Simulation summary

an extra Ir atom in hydrogenated amorphous silicon nitride (SiN:H) with 20% H (charge -1, Fermi level at mid-gap, mean over cells' lowest sites) was studied in PBEsol on r²SCAN geometries (remark: not checked against measurements; the glass is a bond-switching model; this method may prefer other sites), where its solution energy relative to bulk Ir equals 1.14 eV and its incorporation energy relative to an isolated Ir atom equals -7.24 eV.